Simulation summary

Within harmonic transition-state theory on rev-vdW-DF2, the reaction Ru(hfac)2(CO)2* + O* → Ru(hfac)(CO)2* + CF3C(O)2CHC(CF3)O* on Ru(0001) (hfac: hexafluoroacetylacetonate) (remark: this method missed its lab check on barriers; only an estimate, as no saddle converged) is found to have a log10 of the forward rate constant in s⁻¹ at 200 °C, per site at unit coverages of -4.4, a log10 of the forward rate constant in s⁻¹ at 300 °C, per site at unit coverages of -0.9, a log10 of the forward rate constant in s⁻¹ at 400 °C, per site at unit coverages of 1.6 and a log10 of the backward rate constant in site⁻¹ s⁻¹ at 300 °C and unit coverages of -6.0.

Within harmonic transition-state theory on r²SCAN+rVV10//rev-vdW-DF2, the surface reaction W(CH$_{3}$)$_{2}$(ads) + H(ads) → W(CH$_{3}$)(ads) + CH$_{4}$(ads) on W(110) (remark: the same calculation in rev-vdW-DF2 missed its lab check on barriers) is found to have a log10 of the forward rate constant in s⁻¹ at 200 °C, per site at unit coverages of -8.4, a log10 of the forward rate constant in s⁻¹ at 300 °C, per site at unit coverages of -4.2, a log10 of the forward rate constant in s⁻¹ at 400 °C, per site at unit coverages of -1.2 and a log10 of the backward rate constant in site⁻¹ s⁻¹ at 300 °C and unit coverages of 4.0.

Within harmonic transition-state theory on r²SCAN+rVV10//rev-vdW-DF2, the reaction cyclo[CH(SiI2)CHCHCHCH]* → (Cp)* + SiI2* on Si-terminated TiSi(210) (axes b < c < a) (remark: the same calculation in rev-vdW-DF2 missed its lab check on barriers; close to its periodic image, so may depend on the cell's size; the saddle is mainly another motion than the bond's breaking; further bonds break past the saddle) is found to have a log10(k$_{f}$/s⁻¹) at 200 °C of 9.6, a log10(k$_{f}$/s⁻¹) at 300 °C of 10.2 and a log10(k$_{f}$/s⁻¹) at 400 °C of 10.6.

the bond-breaking step that turns adsorbed CH$_{3}$N(CH)CH$_{2}$CH$_{2}$N(CH$_{3}$)CH$_{3}$ into adsorbed CH$_{3}$N(CH)CH$_{2}$CH$_{2}$N(CH$_{2}$)CH$_{3}$ plus hydrogen adatom on Al/Co-terminated CoAl(110) was studied in harmonic transition-state theory on r²SCAN+rVV10//rev-vdW-DF2 (remark: the same calculation in rev-vdW-DF2 missed its lab check on barriers; the slab's lower magnetic state isn't used), where its log10(k$_{f}$/s⁻¹) at 200 °C equals 5.6, its log10(k$_{f}$/s⁻¹) at 300 °C equals 6.7, its log10(k$_{f}$/s⁻¹) at 400 °C equals 7.5 and its log10 of the backward rate constant in site⁻¹ s⁻¹ at 300 °C and unit coverages equals 3.8.

the surface reaction MoO$_{2}$Br$_{2}$(ads) + H(ads) → MoO$_{2}$Br(ads) + HBr(ads) on Mo(110) was studied in harmonic transition-state theory on r²SCAN+rVV10//rev-vdW-DF2 (remark: the same calculation in rev-vdW-DF2 missed its lab check on barriers; only an estimate, as no saddle converged), where its log10 of the forward rate constant in s⁻¹ at 200 °C, per site at unit coverages equals -13.0, its log10 of the forward rate constant in s⁻¹ at 300 °C, per site at unit coverages equals -8.2 and its log10 of the forward rate constant in s⁻¹ at 400 °C, per site at unit coverages equals -4.8.

Within harmonic transition-state theory on RPBE//rev-vdW-DF2, the reaction CH2CHCH* → CHCHCH* + H* on Ni/Si-terminated NiSi(111) is found to have a log10(k$_{f}$/s⁻¹) at 200 °C of 5.1, a log10(k$_{f}$/s⁻¹) at 300 °C of 6.5, a log10(k$_{f}$/s⁻¹) at 400 °C of 7.5 and a log10 of the backward rate constant in site⁻¹ s⁻¹ at 300 °C and unit coverages of 2.9.

Within harmonic transition-state theory on r²SCAN+rVV10//rev-vdW-DF2, the bond-breaking step that turns adsorbed AlH(CH$_{3}$)$_{2}$Cl into adsorbed AlH(CH$_{3}$)$_{2}$ plus chlorine adatom on Al/Ni-terminated NiAl(110) (remark: the same calculation in rev-vdW-DF2 missed its lab check on barriers) is found to have a log10(k$_{f}$/s⁻¹) at 200 °C of 9.5, a log10(k$_{f}$/s⁻¹) at 300 °C of 10.0, a log10(k$_{f}$/s⁻¹) at 400 °C of 10.5 and a log10 of the backward rate constant in site⁻¹ s⁻¹ at 300 °C and unit coverages of 3.7.

the dissociation of adsorbed SiH$_{3}$SiH$_{2}$ into adsorbed SiH$_{3}$ and SiH$_{2}$ on the Si-terminated C54 TiSi$_{2}$(111) surface was studied in harmonic transition-state theory on r²SCAN+rVV10//rev-vdW-DF2 (remark: the same calculation in rev-vdW-DF2 missed its lab check on barriers), where its log10(k$_{f}$/s⁻¹) at 200 °C equals 10.1, its log10(k$_{f}$/s⁻¹) at 300 °C equals 10.5, its log10(k$_{f}$/s⁻¹) at 400 °C equals 10.8 and its log10 of the backward rate constant in site⁻¹ s⁻¹ at 300 °C and unit coverages equals 8.9.

Within harmonic transition-state theory on r²SCAN+rVV10//rev-vdW-DF2, the reaction Ir(acac)* → Ir(CH3C(O)CHC(CH2)O)* + H* on Si-terminated IrSi(011) (axes b < a < c) (acac: acetylacetonate) (remark: the same calculation in rev-vdW-DF2 missed its lab check on barriers) is found to have a log10(k$_{f}$/s⁻¹) at 200 °C of 5.8, a log10(k$_{f}$/s⁻¹) at 300 °C of 6.9, a log10(k$_{f}$/s⁻¹) at 400 °C of 7.7 and a log10 of the backward rate constant in site⁻¹ s⁻¹ at 300 °C and unit coverages of 4.9.

the reaction Zn(C2H5)* + RhF6* → Zn(C2H5)F* + RhF5* on Rh(111) was studied in harmonic transition-state theory on r²SCAN+rVV10//rev-vdW-DF2 (remark: the same calculation in rev-vdW-DF2 missed its lab check on barriers; the energy of spin polarization is rev-vdW-DF2's; the saddle is only one stage's, and another may be higher; DFT didn't follow the whole path; the slab's lower magnetic state isn't used), where its log10 of the forward rate constant in s⁻¹ at 200 °C, per site at unit coverages equals 13.0, its log10 of the forward rate constant in s⁻¹ at 300 °C, per site at unit coverages equals 13.1 and its log10 of the forward rate constant in s⁻¹ at 400 °C, per site at unit coverages equals 13.1.

Within harmonic transition-state theory on r²SCAN+rVV10//rev-vdW-DF2, the reaction CH2CHCH* → CHCHCH* + H* on Cu(111) (remark: the same calculation in rev-vdW-DF2 missed its lab check on barriers) is found to have a log10(k$_{f}$/s⁻¹) at 200 °C of 3.6, a log10(k$_{f}$/s⁻¹) at 300 °C of 5.3, a log10(k$_{f}$/s⁻¹) at 400 °C of 6.5 and a log10 of the backward rate constant in site⁻¹ s⁻¹ at 300 °C and unit coverages of 7.4.

Within harmonic transition-state theory on optB88-vdW//rev-vdW-DF2, H atom transfer from adsorbed SiHI$_{2}$ to the Si-terminated NiSi$_{2}$(111) surface, leaving SiI$_{2}$* (remark: the same calculation in rev-vdW-DF2 missed its lab check on barriers; a reactant or product has no intact minimum) is found to have a log10(k$_{f}$/s⁻¹) at 200 °C of 6.6, a log10(k$_{f}$/s⁻¹) at 300 °C of 7.8 and a log10(k$_{f}$/s⁻¹) at 400 °C of 8.6.

Within harmonic transition-state theory on rev-vdW-DF2, the reaction acac* → CH3C(O)CC(CH3)O* + H* on Ir(111) (acac: acetylacetonate) (remark: this method missed its lab check on barriers) is found to have a log10(k$_{f}$/s⁻¹) at 200 °C of 9.4, a log10(k$_{f}$/s⁻¹) at 300 °C of 10.2, a log10(k$_{f}$/s⁻¹) at 400 °C of 10.7 and a log10 of the backward rate constant in site⁻¹ s⁻¹ at 300 °C and unit coverages of 5.1.

RuO$_{2}$* → RuO* + O* on Ru/Si-terminated RuSi(110) with the CsCl structure was studied in harmonic transition-state theory on optB88-vdW//rev-vdW-DF2 (remark: the same calculation in rev-vdW-DF2 missed its lab check on barriers; the surface itself rearranges; the barrier may be too low, as DFT didn't follow the whole path; the barrier may be far too high, as the path may not begin at the reactant's lowest pose), where its log10(k$_{f}$/s⁻¹) at 200 °C equals -6.1, its log10(k$_{f}$/s⁻¹) at 300 °C equals -2.7 and its log10(k$_{f}$/s⁻¹) at 400 °C equals -0.3.

the reaction Mo((CH3)3CN)2(N(CH3)2)2* → Mo((CH3)3CN)2(N(CH3)2)* + N(CH3)2* on Si-terminated tetragonal MoSi2(112) precovered with 15.7 Si per nm² (cell cross-section 1.65 nm^2) was studied in harmonic transition-state theory on RPBE//rev-vdW-DF2 (remark: the surface itself rearranges; the layer rearranges into a lower form than its reference; the search may have missed a lower arrangement of the layer; the layer is metastable; may be too fast, as any rise to the separated fragments isn't counted), where its log10(k$_{f}$/s⁻¹) at 200 °C equals 8.1, its log10(k$_{f}$/s⁻¹) at 300 °C equals 8.9, its log10(k$_{f}$/s⁻¹) at 400 °C equals 9.4 and its log10 of the reaction probability per gas-surface collision at 300 °C equals -10.3.

Within harmonic transition-state theory on RPBE//rev-vdW-DF2, the bond-breaking step that turns adsorbed SiH$_{2}$CH$_{2}$CHCH$_{2}$ into adsorbed SiHCH$_{2}$CHCH$_{2}$ plus hydrogen adatom on Co/Si-terminated CoSi$_{2}$(110) is found to have a log10(k$_{f}$/s⁻¹) at 200 °C of 9.6, a log10(k$_{f}$/s⁻¹) at 300 °C of 10.3 and a log10(k$_{f}$/s⁻¹) at 400 °C of 10.8.